First-principles data

Task: estimate the DFT-r2SCAN result for CaO2 (Pa-3).
Answer: depth of the in-gap state of the self-trapped hole 2.71 eV and hole self-trapping energy 1.174 eV

Q: What does DFT-r2SCAN give for BaLa2O4 (Fd-3m)?
A: The depth of the in-gap state of the self-trapped hole is 1.27 eV, the hole self-trapping energy is 0.47 eV and the O-site self-trapped hole (STH) level above the valence band edge is 1.27 eV.

Q: What does DFT-r2SCAN give for Pb3TiO5 (P2_1)?
A: The depth of the in-gap state of the self-trapped hole is 1.01 eV, the hole self-trapping energy is 0.24 eV and the O-site self-trapped hole (STH) level above the valence band edge is 0.00 eV.

Q: What does DFT-r2SCAN give for Ga2GeO5 (Cmcm)?
A: The depth of the in-gap state of the self-trapped hole is 2.13 eV and the hole self-trapping energy is 0.74 eV.

Q: What does r2SCAN+rVV10 give for Ba3SbI3 (I4132)?
A: The depth of the in-gap state of the self-trapped hole is 0.63 eV and the hole self-trapping energy is 0.222 eV.

Q: What does DFT-r2SCAN give for BaHfSi3O9 (P-6c2)?
A: The depth of the in-gap state of the self-trapped hole is 2.19 eV and the hole self-trapping energy is 0.791 eV.

Task: estimate the DFT-r2SCAN result for Al3BN4 (Cm).
Answer: depth of the in-gap state of the self-trapped hole 1.11 eV and hole self-trapping energy 0.247 eV

Q: What does DFT-r2SCAN give for zircon-type LuVO4?
A: The depth of the in-gap state of the self-trapped hole is 0.81 eV and the hole self-trapping energy is 0.293 eV.